First-principles data

With r²SCAN, we obtain for an atomically thin sheet of MoSSe (remark: doubtful) an electron affinity (EA) of 3.7 eV. With PBEsol, we obtain for an atomically thin sheet of InTe an electron affinity (EA) of 3.8 eV. Calculations on an atomically thin sheet of ordered GaSe0.5S0.5 (biaxial strain ε∥ = -2%) with HSE03 (remark: doubtful) yield an electron affinity (EA) of 3.6 eV. With HSE06, we obtain for an atomically thin sheet of HfSe2 an electron affinity (EA) of 4.8 eV.